Calculated properties

Q: What does r2SCAN+rVV10 give for Tl2CaO2 in R-3m, rhombohedral?
A: The Tl-projected mean phonon frequency is 67 1/cm, the Ca-projected mean phonon frequency is 233 1/cm and the O-projected mean phonon frequency is 305 1/cm.

Q: What does r2SCAN+U give for MnSe2O5 in C2/c, monoclinic?
A: The Mn-projected mean phonon frequency is 180 1/cm, the Se-projected mean phonon frequency is 245 1/cm and the O-projected mean phonon frequency is 405 1/cm.